V3TaNb2C6 [P-6, #174] / DFT-LDA (remark: doubtful: it includes the strain energy of another functional's geometry) / energy of mixing ΔE_mix (reference states: VTaC2 and VNbC2, both in space group P-6): 1.926 meV/atom